Calculations on an O atom (bonded to 1 In and 2 Ga; 3.15 Å from the defect) at an O vacancy holding one H (charge +1; as H on metal; the missing O was bonded to 3 In; nearest metals In at 1.9 Å, In at 2.2 Å, In at 2.3 Å, Ga at 2.9 Å and Ga at 3.5 Å) in amorphous InGaZnO4 cooled from the melt at 3 K/ps with HSE06 on r²SCAN geometries (remark: such values missed their lab check; a learned potential made the glass) yield a ¹⁷O quadrupole coupling C_Q (eQV_zz/h) of 2.71 MHz.